ScAsO4·H2O in #15 by r2SCAN+rVV10 -> magnetization M 0.00 Bohr magnetons per atom
Gd2CO in #141 by DFT (PBE) -> magnetization M 3.50 Bohr magnetons per atom
ScPdIn in P-62m by DFT (PBE) -> magnetization M 0.00 Bohr magnetons per atom
HfTaC2 in R-3m by r2SCAN meta-GGA -> magnetization M 0.00 Bohr magnetons per atom
Sr6Sb3Cl in #167 by r2SCAN+rVV10 -> magnetization M 0.00 Bohr magnetons per atom
Au3Ca7 in #186 by r2SCAN meta-GGA -> magnetization M 0.00 Bohr magnetons per atom
Mo5Si2P in #69 by DFT (PBE) -> magnetization M 0.00 Bohr magnetons per atom
LaRbSe2 in #166 by r2SCAN+rVV10 -> magnetization M 0.00 Bohr magnetons per atom